First-principles data

| Formula | Space group | System | Theory | Remark | Result |
|---|---|---|---|---|---|
| the reaction O2* → 2 O* on Ru(10-15) precovered with 8.9 O per nm² | - | 1.35 nm² cell | r2SCAN+rVV10//rev-vdW-DF2 | not checked against measurements; the layer rearranges into a higher form than its reference, and a lower one may exist; the search may have missed a lower arrangement of the layer | energy of reaction with all species adsorbed separately -2.13 eV |
| dipolar dissociation (DD) channel e⁻ + SiF3Br → Br⁻ + [SiF3]⁺ + e⁻ (gas phase) | - | - | PBE0-D3(BJ)//ωB97X-D3(BJ) | not checked against measurements | thermodynamic threshold (T = 0 K) 10.14 eV |
| amorphous In-Ga-Zn-O (In:Ga:Zn = 3:2:1) | - | O atom (bonded to 2 In and 2 Zn; 3.37 Å from the defect) at an O vacancy holding one H (charge +1; as H on metal; the missing O was bonded to 2 In, 1 Ga and 1 Zn; nearest metals Ga at 1.9 Å, Zn at 2.5 Å, In at 2.7 Å, In at 3.1 Å and In at 3.6 Å) | HSE06 on r2SCAN geometries | such values missed their lab check; a learned potential made the glass | nuclear quadrupole coupling constant C_Q of ¹⁷O 2.00 MHz |
| cubic AsB | - | boron-site molybdenum, charge -1, no free-carrier scattering, 1e20 defects/cm³ | r2SCAN + T-matrix and Boltzmann transport | this method missed its lab check on dopants that give free carriers | average rate of phonon scattering by defects at 1.5 THz from bond-stiffness changes alone 0.34 ns⁻¹; average rate of phonon scattering by defects at 2 THz from bond-stiffness changes alone 1.1 ns⁻¹; average rate of phonon scattering by defects at 3 THz from bond-stiffness changes alone 7.6 ns⁻¹; average rate of phonon scattering by defects at 4 THz from bond-stiffness changes alone 130 ns⁻¹; average rate of phonon scattering by defects at 6 THz from bond-stiffness changes alone 78 ns⁻¹; average rate of phonon scattering by defects at 8 THz from bond-stiffness changes alone 39 ns⁻¹ |
| Al3Sc | Pm-3m, cubic | L12 structure, in shear on (111) along [11-2], other stresses relaxed | DFT (r2SCAN) | this method missed its lab check | ideal shear strength (ISS) taken as the first peak in true stress 7.26 GPa; ideal-strength-to-shear-modulus ratio 0.086 |
| lone platinum adatom on monolayer WSe2 | - | unreacted with the surface | rev-vdW-DF2 | the same calculation in r2SCAN+rVV10 missed its lab check; the program warned about an electronic state | adsorption energy relative to the isolated gas-phase atom (positive = exothermic) 2.67 eV |
| the gas-phase ion-pair formation e⁻ + SnCl3(acac) → SnCl3⁻ + acac⁺ (rearranged) + e⁻ | - | acac: acetylacetonato | PBE0-D3(BJ)//ωB97X-D3(BJ) | not checked against measurements | thermodynamic threshold (T = 0 K) 7.34 eV |
| Si–H bond oxidation in Si(OH)2F-H by aqueous HO2⁻ | - | 3 further explicit waters, etchant at 1 mol/L, multistep oxidation | DLPNO-CCSD(T)/CBS//B3LYP-D4 plus ωB97M-V/SMD solvation | this method missed its lab check | effective activation Gibbs energy at 25 °C (maximum rise above the lowest preceding minimum, reactants included) 59.7 kJ/mol; common logarithm of the transition-state theory (TST) rate per bond per second in 1 molar etchant at 25 °C 2.3 |